DFT results

Calculations on TiWC2 in I41/amd with r2SCAN meta-GGA yield a net magnetization of 0.00 μB per atom.